Computed values

According to r2SCAN, YMnNi2As2 [P-3m1] has a min(E_non-FM) − EFM of -11 meV per magnetic atom.
At the r2SCAN level, Bi4RhScBa3 [#11] (remark: the magnetic order is undecided) shows a min(E_non-FM) − EFM of -1 meV per magnetic atom.
At the r2SCAN level, Al3FeHf2 [#212] shows a min(E_non-FM) − EFM of -131 meV per magnetic atom.
According to r2SCAN+rVV10, CuInO(AsO4) [P-1] (remark: the magnetic order is undecided) has a min(E_non-FM) − EFM of -1 meV per magnetic atom.
According to r2SCAN+U, MoGaNiO4 [#74] has a min(E_non-FM) − EFM of -96.6 meV per magnetic atom.
At the r2SCAN+rVV10 level, FeBSe3 [C2/m] shows a min(E_non-FM) − EFM of -5 meV per magnetic atom.
At the r2SCAN+U level, Cs4BiCu6SbF22 [Pm] (remark: the magnetic order is undecided) shows a min(E_non-FM) − EFM of -21 meV per magnetic atom.
According to r2SCAN, ZnFe [#123] has a min(E_non-FM) − EFM of 49 meV per magnetic atom.
According to r2SCAN, PrYCr4Si4 [P4/mmm] (remark: 4f moments left out) has a min(E_non-FM) − EFM of -310 meV per magnetic atom.
According to r2SCAN+rVV10, Fe2Mn2Cd3Li5Rb7Se14 [#5] has a min(E_non-FM) − EFM of -297 meV per magnetic atom.
At the r2SCAN+rVV10 level, VMn2S4 [#65] (remark: the magnetic order is undecided) shows a min(E_non-FM) − EFM of -25.7 meV per magnetic atom.
At the r2SCAN level, Ti6Sc5Mg7S24 [#164] (remark: the magnetic order is undecided) shows a min(E_non-FM) − EFM of -1 meV per magnetic atom.
At the r2SCAN+U level, NaTlRhMo2O15P3 [#59] shows a min(E_non-FM) − EFM of -81 meV per magnetic atom.
According to HSE06, TiCuLa2O6 [#15] has a min(E_non-FM) − EFM of -132 meV per magnetic atom.
At the r2SCAN level, Mn2BaN2 [#139] shows a min(E_non-FM) − EFM of -670 meV per magnetic atom.